Simulation summary

Crystal	System	Theory	Remark	Result
dissociative electron ionisation of an isolated VOF molecule giving neutral VO, F⁺ and 2 outgoing electrons	-	B2GP-PLYP-D3(BJ)//ωB97X-D3(BJ)	not checked against measurements	Eth (thermochemical, 0 K) 23.03 eV
α-cristobalite SiO2(101) with a single-silanol density of 4.9 nm⁻²	band of the torsion of OH bonded to Si (one mode per cell) at the reacting site after the step O-H* + Mo(NtBu)2(NMe2)2 → O-Mo(NtBu)2(NMe2)* + HNMe2, 1.6 nm² cell	r2SCAN+rVV10	not checked against measurements; the product may have lower forms	infrared band strength per cell for out-of-plane polarisation 3.6 km/mol
amorphous Si3N4 with 4.3 NH2 and 4.3 NH per nm², carrying the product of Ru(tmm)(CO)3 → Ru(tmm)(CO)2* + CO	reaction Ru(tmm)(CO)2* + H2 → Ru(tmm)(CO)2(H2) (which leaves the surface), 1.16 nm² cell	r2SCAN+rVV10	one patch of a glass that a learned potential made; the slab has a lower form	dTS(Ru–H) of the bond formed in the reaction 2.48 Å; dTS(Ru–N) of the bond cleaved in the reaction 3.01 Å; lower bound for the imaginary normal-mode frequency of the first-order saddle point 70 cm^-1; zero-point correction to the activation energy measured from the separated reactants 0.03 eV
gaseous BFI2	name: fluorodiiodoborane	binary-encounter-Bethe (BEB) theory on Hartree-Fock orbitals with an ωB97M-V threshold	not checked against measurements	Maxwellian EII rate coefficient at kT_e = 2 eV 4.9e-16 m³/s; Maxwellian EII rate coefficient at kT_e = 3 eV 3.8e-15 m³/s; Maxwellian EII rate coefficient at kT_e = 5 eV 2.2e-14 m³/s; Maxwellian EII rate coefficient at kT_e = 10 eV 1e-13 m³/s
Zn(C2H5)2Cl* fragmentation step giving Zn(C2H5)Cl* + C2H5* on an Ru(0001) slab	-	r2SCAN+rVV10//rev-vdW-DF2	the same calculation in rev-vdW-DF2 missed its lab check; a reactant or product has no intact minimum; further bonds break past the saddle	forward barrier Ea,fwd, referenced to the adsorbed reactant 0.11 eV
interstitial H at the Si-terminated CoSi2(111)/Si-terminated 3C-SiC(111) coincidence interface	one solute atom per 1.10 nm², matched at 9:13 surface cells, rotated by 13.9°, SiC strained by 1.5% and 1.5%	r2SCAN	this method missed its lab check; an idealized interface, with no sites tried inside the SiC; includes a transfer of charge that parted faces wouldn't have	Rice-Wang change in work of separation per solute atom, solute on the SiC fracture surface (negative if embrittling) -1.32 eV; solute-induced change in the work of separation per unit area, with the solute left on the SiC fracture surface -0.19 J/m²
reactant complex of the gas-phase ligand exchange Ir(acac)(cod) + BH3 → IrH(cod) + BH2OC(CH3)(CHC(CH3)(O))	singlet; acac: acetylacetonate, cod: 1,5-cyclooctadiene	ωB97X-D3(BJ)	-	entropy relative to the separated reactants at 298 K and 1 bar -152.5 J/(mol K); additional inter-reactant C–B bond distance 1.71 Å; Mayer bond order of the additional C–B bond between the two reactants 0.71; sum of Hirshfeld charges on the atoms of the first reactant 0.34 e
substrate-free HfO2 film with a thickness of 8 cation layers, cut parallel to the (011) plane of the polar Pca21 crystal	polar axis c, with 2 × (O replaced by 2 F) on each face per 37 Å² cell	r2SCAN on r2SCAN+rVV10 geometries	not checked against measurements; includes the effect of the field from its faces' net charge; rough, as the bare film leaves this phase	formation energy of the F-substituted slab from the clean slab and HF with loss of H2O, per O replaced by 2 F (negative if favourable) -2.054 eV
gas-phase dissociation HfCl2(OMe)2 → HfCl(OMe)2 + Cl	-	r2SCAN-D4//ωB97X-D3(BJ)	not checked against measurements	BDE(0 K) 5.32 eV
second transition state in the aqueous cleavage of the Si-O bond of SiF2-O in the ring SiF2O(SiH2O)2 (a cluster model of strained SiO2) by HF2⁻	3 further explicit waters, etchant at 1 mol/L, associative path; at this point: Si-O forms and H transfer	ωB97M-V/SMD//B3LYP-D4	-	Si-O Wiberg bond order (bond to the leaving group) 0.60; IAO partial charge of the central Si 1.98 e; IAO charge q(O) of the leaving atom -1.00 e; Wiberg bond index of the forming Si–O bond 0.05
the gas-phase dissociative electron attachment e⁻ + Hf(OiPr) → Hf + OiPr⁻	-	CCSD(T)//ωB97X-D3(BJ)	not checked against measurements; an atom's spin-orbit lowering may be too small	Eth (thermochemical, 0 K) 3.61 eV
polar orthorhombic (Pca21) ZrO2 with Al on 6.25% of the cation sites, compensating vacancies on 1.56% of the O sites and uncompensated vacancies on 1.56% of the O sites	stress-free, one quasi-random Zr30Al2O62 cell, single domain, axis 1 the long one and 3 along the polarization as counted from fluorite	r2SCAN+rVV10	not checked against measurements	e33 -1.72 C/m2; e31 -1.79 C/m2; e32 -1.83 C/m2; e15 -0.41 C/m2; e24 0.84 C/m2